First-principles data

Task: estimate the PET-MAD-S 1.6+D3(BJ) (machine-learned potential) result for C18H18Br2N2O2 (#2) (pressure: 1 GPa).
Answer: lowest zone-center optical phonon frequency (negative if imaginary) 36.38 cm^-1